Simulation summary

- SnCu4Mn (No. 216): r²SCAN ρ_calc 8.56 g/cm3, energy above the lowest-energy combination of other phases 5 meV per atom, atomization energy per atom 3.72 eV/atom, D(E_F) 0.15 per eV per atom